First-principles data

B-doped Si(001) with +1.5% applied strain in Sb ambient (Δμ_Sb = −0.46 eV) by VASP (PBE) -> surface energy 0.754 J/m², clearing potential -0.953 eV, distance to a phase boundary 0.44 eV, segregation energy 0.0874 eV